Q: What does PBEsol on rescaled r2SCAN geometries give for a substrate-free layer, 1.17 nm thick, parallel to the (001) plane of molybdenum disilicide in I4/mmm (9 atomic planes, Si termination top and bottom, bulk-truncated d_12(Si–Mo) = 1.29 Å, 300 K, I ∥ [110]) (remark: not checked against measurements)?
A: The G_ball/W (ΔE_F = -0.2 eV) is 7.45 G₀/nm, the G_ball/W (ΔE_F = -0.1 eV) is 3.68 G₀/nm, the G_ball/W (ΔE_F = +0.1 eV) is 5.69 G₀/nm and the G_ball/W (ΔE_F = +0.2 eV) is 7.44 G₀/nm.

Task: estimate the HSE06//r2SCAN+rVV10 result for the reaction O(surface) + 2 HCl(g) → 2 Cl(surface) + H2O(g) on previously bare (111) facet of bixbyite-phase Y2O3 on which O atoms at an areal density of 3.1 nm⁻² have each been replaced with 2 Cl (1.94 nm^2 surface supercell) (remark: not checked against measurements; a rebuilt layer, which a real surface needn't reach).
Answer: average ΔE of reaction over the coverage range from zero to the present coverage -2.90 eV and incremental reaction energy, averaged from 1.5 per nm² up to this coverage -2.31 eV

Task: estimate the harmonic transition-state theory on optB88-vdW//rev-vdW-DF2 result for MoO2Cl2* dissociation to MoOCl2* + O* on Zn/Mo(110) with 14.3 Zn atoms/nm² (cell cross-section 1.12 nm^2) (remark: the same calculation in rev-vdW-DF2 missed its lab check on clean surfaces' barriers; may be too fast, as any rise to the separated fragments isn't counted).
Answer: log10 k_fwd (s⁻¹) at 200 °C -1.2, log10 k_fwd (s⁻¹) at 300 °C 1.1, log10 k_fwd (s⁻¹) at 400 °C 2.8 and log10 of the reaction probability per gas-surface collision at 300 °C -4.0

Task: estimate the r2SCAN+rVV10 result for OH-covered bixbyite-type In2O3(111) with 3.4 nm⁻² bridge-bonded OH, after one-for-one Br-for-OH exchange of 3.4 OH nm⁻² (1.78 nm^2 surface supercell).
Answer: E_VBM − E_vac for the upper half of the slab -7.37 eV and E_CBM − E_vac for the slab's top half -5.46 eV

Task: estimate the ωB97X-D3(BJ) result for gaseous MoH(CH2CHCH2)Cp(OH)(CO).
Answer: electric dipole moment 2.83 D

Q: What does PBEsol on r2SCAN+rVV10 geometries give for a wurtzite Al0.67Sc0.33N(0001) thin-film capacitor with its top and bottom Mo(110) electrodes shorted together (8 cation planes thick, ordered alloy with zigzag chains of the rarer cation, bcc Mo strained to fit the film, abrupt single-domain model, with 1 N added for each outermost cation at its top interface) (remark: not checked against measurements; an electrode reconstructed; such voltages were far off in lab checks, mostly with the wrong sign)?
A: The built-in bias from the top-minus-bottom electron barrier difference at zero electric displacement is 0.81 V.

Task: estimate the ωB97M-V//ωB97X-D3(BJ) result for gaseous HfCl(NMe2) (name: chloro(dimethylamido)hafnium) (remark: not checked against measurements).
Answer: vertical detachment energy (VDE) of the anion 0.73 eV

Task: estimate the HSE06 on r2SCAN geometries result for an O atom (bonded to 2 In and 1 Ga; 2.99 Å from the defect) at an O vacancy holding one H (charge +1; as H on metal; the missing O was bonded to 2 In and 1 Zn; nearest metals Zn at 1.9 Å, In at 2.1 Å, In at 2.3 Å, Ga at 3.2 Å and Ga at 3.3 Å) in a-InGaZnO4 obtained at a quenching rate of 270 K ps⁻¹ (remark: such values missed their lab check; a learned potential made the glass).
Answer: ¹⁷O C_Q 5.47 MHz

Task: estimate the transition-state theory on optB88-vdW//r2SCAN+rVV10 result for the reaction Ru(acac)2(CO)2 → Ru(acac)(CO)2* + acac* (Ru(acac)2(CO)2 = bis(acetylacetonato)dicarbonylruthenium) on bare Ru(0001) (1.57 nm² cell, gas at 10 Pa) (remark: r2SCAN+rVV10 missed its lab check on sticking probabilities; a higher saddle may lie on the way; crowded by its periodic images; the adsorbed molecule has a nearly broken bond; with estimated vibrations).
Answer: log10 of the rate constant from the adsorbed state in s⁻¹ at 250 °C 6.2

Task: estimate the r2SCAN + SOC + Boltzmann transport with a constant mean free path result for yttrium tritelluride in Cmcm (r2SCAN cell and atomic positions, with b > c > a) (remark: the same calculation in r2SCAN missed its lab check; without dispersion, so weakly bound layers or chains may lie too far apart; so anisotropic that a polycrystal's value can lie far from the mean; numerically unsure, as it hardly conducts in one direction).
Answer: apparent carrier concentration from the magnitude of the mean Hall coefficient at 295 K 1.11 ×10²² cm⁻³

Q: What does r2SCAN-D4//PBE0-D3(BJ) give for the gas-phase reaction Ga(NMe2)(OiPr)2 → Ga(OiPr)2 + NMe2 (remark: not checked against measurements)?
A: The BDE at 298 K is 271.5 kJ mol⁻¹.

Task: estimate the scalar-relativistic CCSD(T) result for a two-atom system of uncharged C and Ar in free space (lowest-energy state found, zero impact parameter, as a function of c.m. collision energy) (remark: not checked against measurements).
Answer: turning-point distance for a collision energy of 1000 eV 0.3135 angstrom and turning-point distance for a collision energy of 3000 eV 0.1839 angstrom

Task: estimate the r2SCAN with semicore states result for a Zn atom (bonded to 4 O at 1.94 to 2.00 Å) in amorphous InGaZnO_x (In/Ga/Zn molar ratio 5/1/6) (pristine, quenched model 1) (remark: such values missed their lab check; a learned potential made the glass; the sign means little, as η is near 1).
Answer: ⁶⁷Zn quadrupolar coupling constant C_Q -18.5 MHz

Task: estimate the optB88-vdW//rev-vdW-DF2 result for the reaction C2H4* → 2 CH2* on Co/Si-terminated CoSi(100) (remark: the same calculation in rev-vdW-DF2 missed its lab check).
Answer: intrinsic activation energy of the surface step, from the adsorbed reactant 1.11 eV and energy of the activated complex relative to the reactant in the gas phase -0.16 eV

Q: What does one-shot HSE06 on r2SCAN+rVV10 orbitals and geometries give for a free-standing (112) film of 6 cation layers cut from anatase (I41/amd) TiO2 (at -2% biaxial strain, bare) (remark: not checked against measurements; one-shot gaps come out too wide in this compound; the k-mesh can miss a band edge)?
A: The mean of the top- and bottom-surface EAs is 4.65 eV and the calculated bandgap (counting any surface states) is 4.21 eV.

Task: estimate the PBEsol result for V_Ir–Sn_Ir in iridium (in the lowest-energy configuration along its migration path) (remark: this method missed its lab check).
Answer: relaxation volume ΔV_rel -0.4 Å^3